Calculated properties

An O atom (bonded to 2 In and 1 Ga; 3.85 Å from the defect) at an O vacancy (charge +2; the missing O was bonded to 3 In and 1 Ga; nearest metals In at 2.1 Å, Ga at 2.3 Å, In at 2.5 Å, In at 3.0 Å and Ga at 3.3 Å) in amorphous InGaZnO4 (a-InGaZnO4) was studied in r²SCAN (remark: not checked against measurements; a learned potential made the glass; includes a lasting rearrangement of the glass; without the cell's charged background, about 0.2 eV higher per unit of positive charge; with the core hole its sign may differ), where its O 1s binding energy shift in the initial-state approximation, relative to the O mean in the pristine film equals -0.45 eV and its O 1s BE shift (initial state only, same atom, defective minus pristine) equals 0.20 eV.

solid Cu(C7H10)(C5F7O2) (C7H10 has SMILES C=C(C)C#CCC, C5F7O2 has SMILES O=C(C(F)=C([O-])C(F)(F)F)C(F)(F)F) (molecular crystal, sp. gr. P21/c, Z(primitive) = 4) was studied in PBE0-D4//rev-vdW-DF2 (remark: the same calculation in rev-vdW-DF2 missed its lab check on differences between like compounds; melting and decomposition are ignored; this method overstates metal-organics' vapor pressures, on average over tenfold), where its log10 VP (Pa, 25 °C) equals 0.9, its log10 VP (Pa, 75 °C) equals 3.3, its log10 VP (Pa, 125 °C) equals 5.1 and its equilibrium sublimation temperature at p = 1 Torr equals 322 K.

An O atom (bonded to 1 In, 1 Ga and 2 Zn; 3.79 Å from the defect) at interstitial H (charge -1; as H on metal; nearest metals Ga at 1.6 Å, Zn at 1.9 Å, Ga at 2.5 Å, Zn at 3.2 Å and Zn at 3.5 Å) in amorphous 1:3:6 indium-gallium-zinc oxide was studied in r²SCAN (remark: not checked against measurements; a learned potential made the glass; usually not the lowest form at this charge; without the cell's charged background, about 0.2 eV higher per unit of positive charge; with the core hole its sign may differ), where its O 1s binding energy shift in the initial-state approximation, relative to the O mean in the pristine film equals 0.43 eV and its O 1s BE shift (initial state only, same atom, defective minus pristine) equals -0.13 eV.

the gas-phase reaction MoH2Cp2 + B(OH)(OSiH3)2 → MoH(OB(OSiH3)2)Cp2 + H2 (second reactant: a molecular model of boron's hydroxyl; surface modeled: silica) was studied in ωB97X-D3(BJ), where its reacting Mo-H bond length in reactant 1 equals 1.67 Å, its Mo-H Mayer BO (reacting bond, reactant 1) equals 0.84, its Hirshfeld charge of Mo in the first reactant equals 0.35 e, its separation between the H and O atoms of the second reactant's reacting bond equals 0.96 Å and its H–O Mayer bond order in the second reactant (reacting bond) equals 0.91.